Simulation summary

The oxygen-silicon pair (O(N)–Si(Al)) in wurtzite AlN (P6₃mc, #186) (charge +1, spin 1/2, about Cs symmetry, nucleus: Al with 1 O at 1.82 Å and 3 N at 1.86 to 1.89 Å, 3.35 Å from the atom with the most spin, mean of 2 alike) was studied in hybrid DFT (HSE06) (remark: this charge is never the stable one), where its ²⁷Al CQ equals 6.41 MHz, its EFG asymmetry parameter η equals 0.80 and its Voronoi spin population of the atom equals 0.009 electrons.
A niobium-on-aluminum substitution in sapphire (Al₂O₃) (charge 0, spin 1, about C3 symmetry, nucleus: Al with 6 O at 1.84 to 1.97 Å, 2.86 Å from the atom with the most spin, mean of 3 alike) was studied in DD-PBE0 on HSE06 geometries, where its ²⁷Al CQ equals -2.19 MHz and its Voronoi spin population of the atom equals 0.004 electrons.